(001) silicon with HfO2 over a nitrogen-containing SiO2 interlayer, O atom (bonded to 2 Si at 1.65 to 1.71 Å with an angle of 142°; 2.9 Å from the defect's centre; 1.2 Å into the amorphous SiO2 from the Si/SiO2 interface at the channel's upper face) at a Si dangling bond (backed by three Si) (charge 0; spin moment 1 μB; 1.1 Å into the Si from the Si/SiO2 interface at the channel's upper face) in a stack by HSE06 hybrid DFT (remark: one small model of the interface) -> intrinsic-atomic-orbital (IAO) charge of O (ground state) -0.89 e
a-La2O3 on a-SiO2, O atom (bonded to 2 Si at 1.63 to 1.68 Å and 1 La at 2.80 Å; 1.4 Å into the amorphous SiO2 from the interface) in a stack by HSE06 hybrid DFT (remark: one small model of the interface) -> intrinsic-atomic-orbital (IAO) charge of O (ground state) -0.90 e
amorphous ZrO2 on amorphous Al2O3, O atom (bonded to 3 Al at 1.81 to 1.83 Å; 2.4 Å from the defect's centre; 3.9 Å into the amorphous Al2O3 from the interface) at an O vacancy (charge 0; 5.2 Å into the amorphous Al2O3 from the interface) in a stack by HSE06 hybrid DFT (remark: one small model of the interface) -> intrinsic-atomic-orbital (IAO) charge of O (ground state) -0.89 e
a-Al2O3 on a-InGa3Zn2O8, O atom (bonded to 3 Al at 1.77 to 1.87 Å; 2.4 Å from the defect's centre; 5.3 Å into the amorphous Al2O3 from the interface) at an O vacancy (charge 0; 5.2 Å into the amorphous Al2O3 from the interface) in a stack by HSE06 hybrid DFT (remark: one small model of the interface) -> intrinsic-atomic-orbital (IAO) charge of O (ground state) -0.88 e
orthorhombic Hf0.5Zr0.5O2(100) film on an amorphous SiO2 substrate, O atom (bonded to 2 Hf at 1.99 to 2.54 Å and 1 Zr at 2.04 Å; 2.7 Å from the defect's centre; 3.1 Å into the orthorhombic Hf0.5Zr0.5O2 from the interface) at an O vacancy (charge -2; 5.7 Å into the orthorhombic Hf0.5Zr0.5O2 from the interface) in a stack by HSE06 hybrid DFT (remark: one small model of the interface; the alloy is an ordered stand-in) -> intrinsic-atomic-orbital (IAO) charge of O (ground state) -0.76 e
SiO2/Si(111) stack, O atom (bonded to 2 Si at 1.60 to 1.67 Å with an angle of 151°; 4.0 Å from the defect's centre; 0.9 Å into the amorphous SiO2 from the interface) at interstitial H (charge -1; 3.0 Å into the Si from the interface) in a stack by HSE06 hybrid DFT (remark: one small model of the interface) -> intrinsic-atomic-orbital (IAO) charge of O (ground state) -0.92 e
a-Al2O3 on a-In3GaZn2O8, O atom (bonded to 1 N at 1.54 Å and 2 Al at 1.79 to 1.80 Å; bonded to the added N; 4.3 Å into the amorphous Al2O3 from the interface) at an O vacancy with added N (charge +1; 5.2 Å into the amorphous Al2O3 from the interface) in a stack by HSE06 hybrid DFT (remark: one small model of the interface; includes a wider rearrangement of the stack) -> intrinsic-atomic-orbital (IAO) charge of O (ground state) -0.59 e
GaN(0001)–HfO2 interface structure, O atom (bonded to 5 Hf at 2.14 to 2.74 Å; 3.2 Å into the amorphous HfO2 from the interface at the N face (000-1) of GaN) in a stack by HSE06 hybrid DFT (remark: one small model of the interface) -> intrinsic-atomic-orbital (IAO) charge of O (ground state) -0.82 e
a-HfO2 on monolayer WSe2, O atom (bonded to 2 Hf at 1.98 to 2.01 Å with an angle of 104°; 5.5 Å into the amorphous HfO2 from the interface) in a stack by HSE06 on HSE06+D3(BJ) geometries (remark: one small model of the interface) -> intrinsic-atomic-orbital (IAO) charge of O (ground state) -0.77 e
amorphous SiO2 on amorphous InGaZnO4, O atom (bonded to 1 Si at 1.64 Å and 2 In at 2.15 to 2.23 Å; 3.2 Å from the defect's centre; 0.1 Å into the amorphous InGaZnO4 from the interface) at an O vacancy with added N (charge +3; spin moment 2 μB; 0.2 Å into the amorphous InGaZnO4 from the interface) in a stack by HSE06 hybrid DFT (remark: one small model of the interface; includes a wider rearrangement of the stack; atoms move off their sites) -> intrinsic-atomic-orbital (IAO) charge of O (ground state) -0.84 e
monoclinic HfO2(001) on amorphous SiO2, O atom (bonded to 4 Hf at 2.13 to 2.26 Å; 3.3 Å from the defect's centre; 5.1 Å into the monoclinic HfO2 from the interface) at interstitial H (charge +1; 4.8 Å into the monoclinic HfO2 from the interface) in a stack by HSE06 hybrid DFT (remark: one small model of the interface) -> intrinsic-atomic-orbital (IAO) charge of O (ground state) -0.81 e
In-terminated InP(001) capped with Al2O3, O atom (bonded to 1 Al at 1.75 Å and 2 In at 2.05 to 2.09 Å; 0.3 Å into the InP from the interface) in a stack by HSE06 hybrid DFT (remark: one small model of the interface) -> intrinsic-atomic-orbital (IAO) charge of O (ground state) -0.88 e
film of SiO2 on (001) Si0.5Ge0.5 fully strained to Si, O atom (bonded to 1 H at 1.05 Å and 2 Si at 1.72 to 1.73 Å; bonded to the added H; 4.2 Å into the amorphous SiO2 from the interface) at interstitial H (charge +1; 4.8 Å into the amorphous SiO2 from the interface) in a stack by HSE06 hybrid DFT (remark: one small model of the interface; the alloy is an ordered stand-in) -> intrinsic-atomic-orbital (IAO) charge of O (ground state) -0.79 e
amorphous ZrO2 on amorphous SiO2, O atom (bonded to 1 Si at 1.62 Å and 2 Zr at 2.18 to 2.23 Å; 0.6 Å into the amorphous SiO2 from the interface) in a stack by HSE06 hybrid DFT (remark: one small model of the interface) -> intrinsic-atomic-orbital (IAO) charge of O (ground state) -0.87 e
a-HfO2 on monolayer WS2, O atom (bonded to 4 Hf at 2.06 to 2.30 Å; 5.9 Å into the amorphous HfO2 from the interface) in a stack by HSE06 on HSE06+D3(BJ) geometries (remark: one small model of the interface) -> intrinsic-atomic-orbital (IAO) charge of O (ground state) -0.76 e
HfO2/Si(001) stack, O atom (bonded to 1 Si at 1.66 Å and 2 Hf at 2.17 to 2.48 Å; 1.0 Å into the amorphous HfO2 from the interface) in a stack by HSE06 hybrid DFT (remark: one small model of the interface) -> intrinsic-atomic-orbital (IAO) charge of O (ground state) -0.88 e
a-Y2O3 on a-SiO2, O atom (bonded to 2 Si at 1.63 to 1.64 Å with an angle of 120°; 1.3 Å into the amorphous SiO2 from the interface) in a stack by HSE06 hybrid DFT (remark: one small model of the interface) -> intrinsic-atomic-orbital (IAO) charge of O (ground state) -0.91 e
Al2O3 on In0.5Ga0.5As(001) with cation termination, O atom (bonded to 2 Al at 1.74 to 1.79 Å and 1 Ga at 1.92 Å; 0.6 Å into the amorphous Al2O3 from the interface) in a stack by HSE06 hybrid DFT (remark: one small model of the interface; the alloy is an ordered stand-in) -> intrinsic-atomic-orbital (IAO) charge of O (ground state) -0.86 e
Ga-terminated GaAs(001) capped with Al2O3, O atom (bonded to 2 Al at 1.69 to 1.71 Å with an angle of 157°; 1.9 Å into the amorphous Al2O3 from the interface) in a stack by HSE06 hybrid DFT (remark: one small model of the interface) -> intrinsic-atomic-orbital (IAO) charge of O (ground state) -0.95 e
amorphous HfO2 on amorphous Al2O3, O atom (bonded to 1 Al at 1.74 Å and 2 Hf at 1.99 to 2.76 Å; 3.2 Å from the defect's centre; 1.3 Å into the amorphous Al2O3 from the interface) at an O vacancy (charge -2; 0.5 Å into the amorphous Al2O3 from the interface) in a stack by HSE06 hybrid DFT (remark: one small model of the interface) -> intrinsic-atomic-orbital (IAO) charge of O (ground state) -0.81 e
SiO2/4H-SiC(11-20) interface, O atom (bonded to 2 Si at 1.61 Å with an angle of 126°; 5.4 Å into the amorphous SiO2 from the interface) in a stack by HSE06 hybrid DFT (remark: one small model of the interface) -> intrinsic-atomic-orbital (IAO) charge of O (ground state) -0.92 e
a-Al2O3 on a-InGaZnO4, O atom (bonded to 1 Ga at 1.87 Å and 2 In at 2.07 to 2.15 Å; 1.3 Å into the amorphous InGaZnO4 from the interface) in a stack by HSE06 hybrid DFT (remark: one small model of the interface) -> intrinsic-atomic-orbital (IAO) charge of O (ground state) -0.83 e
Al2O3/SiO2 on a (001)-oriented silicon substrate, O atom (bonded to 2 Si at 1.60 to 1.67 Å with an angle of 139°; 3.3 Å from the defect's centre; 0.8 Å into the amorphous SiO2 from the Si/SiO2 interface at the channel's lower face) at a Si dangling bond (backed by three Si) (charge -1; 0.3 Å into the Si from the Si/SiO2 interface at the channel's lower face) in a stack by HSE06 hybrid DFT (remark: one small model of the interface) -> intrinsic-atomic-orbital (IAO) charge of O (ground state) -0.89 e
a-Al2O3 on a-InGaZn4O7, O atom (bonded to 3 Al at 1.79 to 1.93 Å; 3.6 Å into the amorphous Al2O3 from the interface) in a stack by HSE06 hybrid DFT (remark: one small model of the interface) -> intrinsic-atomic-orbital (IAO) charge of O (ground state) -0.89 e